[r2SCAN] wurtzite beryllium oxide in P6_3mc: phonon f_max = 32.6 THz, direction-averaged vST = 7.11 km s⁻¹, directionally averaged fast transverse sound velocity = 7.50 km s⁻¹, directionally averaged longitudinal sound velocity = 12.1 km s⁻¹
[HSE06 (partly with r²SCAN force constants)] wurtzite gallium nitride in P6_3mc: phonon f_max = 22.3 THz, direction-averaged vST = 4.11 km s⁻¹, directionally averaged fast transverse sound velocity = 4.40 km s⁻¹, directionally averaged longitudinal sound velocity = 7.66 km s⁻¹
[r2SCAN] rock-salt magnesium oxide: phonon f_max = 21.5 THz, direction-averaged vST = 5.70 km s⁻¹, directionally averaged fast transverse sound velocity = 6.40 km s⁻¹, directionally averaged longitudinal sound velocity = 9.86 km s⁻¹
[HSE06 (partly with r²SCAN force constants)] zinc-blende boron arsenide: phonon f_max = 22.6 THz, direction-averaged vST = 4.84 km s⁻¹, directionally averaged fast transverse sound velocity = 5.32 km s⁻¹, directionally averaged longitudinal sound velocity = 8.03 km s⁻¹
[HSE06 (partly with r²SCAN force constants)] zinc-blende aluminum antimonide: phonon f_max = 10.4 THz, direction-averaged vST = 2.64 km s⁻¹, directionally averaged fast transverse sound velocity = 3.01 km s⁻¹, directionally averaged longitudinal sound velocity = 4.93 km s⁻¹
[HSE06 (partly with r²SCAN force constants)] monoclinic HfO2 in P21/c: phonon f_max = 24.6 THz, direction-averaged vST = 2.99 km s⁻¹, directionally averaged fast transverse sound velocity = 3.53 km s⁻¹, directionally averaged longitudinal sound velocity = 6.15 km s⁻¹
[PBEsol (partly with r²SCAN force constants)] diamond-cubic germanium in Fd-3m (remark: the host's gap nearly or wholly closes in this functional): phonon f_max = 8.71 THz, direction-averaged vST = 2.67 km s⁻¹, directionally averaged fast transverse sound velocity = 3.04 km s⁻¹, directionally averaged longitudinal sound velocity = 5.04 km s⁻¹
[HSE06 (partly with r²SCAN force constants)] diamond cubic silicon in Fd-3m: phonon f_max = 15.9 THz, direction-averaged vST = 5.05 km s⁻¹, directionally averaged fast transverse sound velocity = 5.59 km s⁻¹, directionally averaged longitudinal sound velocity = 9.10 km s⁻¹
[r2SCAN] cubic gallium arsenide: phonon f_max = 8.66 THz, direction-averaged vST = 2.83 km s⁻¹, directionally averaged fast transverse sound velocity = 3.19 km s⁻¹, directionally averaged longitudinal sound velocity = 5.10 km s⁻¹
[HSE06 (partly with r²SCAN force constants)] cubic diamond (carbon): phonon f_max = 41.5 THz, direction-averaged vST = 12.1 km s⁻¹, directionally averaged fast transverse sound velocity = 12.8 km s⁻¹, directionally averaged longitudinal sound velocity = 18.6 km s⁻¹
[HSE06 (partly with r²SCAN force constants)] monoclinic ZrO2 in P21/c: phonon f_max = 24.6 THz, directionally averaged longitudinal sound velocity = 7.72 km s⁻¹
[HSE06 (partly with r²SCAN force constants)] zinc-blende AlP in F-43m: phonon f_max = 15.1 THz, direction-averaged vST = 4.43 km s⁻¹, directionally averaged fast transverse sound velocity = 5.14 km s⁻¹, directionally averaged longitudinal sound velocity = 8.32 km s⁻¹